{"formula": "Pt5GaP", "sg": "P4/mmm", "case": "-4.5% uniaxial strain along [110]", "xc": "rev-vdW-DF2", "mean atomic volume [Å3/atom]": 15}
{"formula": "Pt3Cd", "sg": "Cmmm, no. 65", "xc": "PET-OMat-S (machine-learned potential)", "mean atomic volume [Å3/atom]": 16}
{"formula": "ZnTiO3", "sg": "P-1", "case": "-1% biaxial strain in the (001) plane", "xc": "DFT-PBEsol", "energy difference ΔE with respect to the unstrained lattice [meV/atom]": 1.071, "average in-plane stress (tensile positive) [GPa]": -1.218}
{"formula": "Hf2Ti2CN3", "sg": "Cmmm", "xc": "r²SCAN+SOC", "heat of formation [eV/atom]": -1.7}
{"formula": "10H-SiC", "sg": "P3m1, no. 156", "case": "(10-10) in-plane biaxial strain of +0.5%", "xc": "GFN1-xTB (tight binding)", "energy difference ΔE with respect to the unstrained lattice [meV/atom]": 0.793, "average in-plane stress (tensile positive) [GPa]": 2.245}
{"formula": "Mg2LaSi2", "sg": "P4/mmm", "xc": "DFT (r2SCAN)", "remark": "doubtful", "free-carrier plasma energy in the c direction [eV]": 2.928, "ρ0 × λ (∥ c) [10⁻¹⁶ Ω m²]": 36.50}
{"formula": "NiAlGa", "sg": "Amm2", "xc": "PET-OMat-S (machine-learned potential)", "remark": "without LO-TO splitting", "maximum zone-center phonon frequency (no LO-TO splitting) [cm^-1]": 380}
{"formula": "GeSc2STe3", "sg": "R3m", "case": "+0.5% biaxial strain in the (0001) plane", "xc": "rev-vdW-DF2", "density of states within about 0.2 eV of the Fermi energy [states/eV per atom]": 0.268}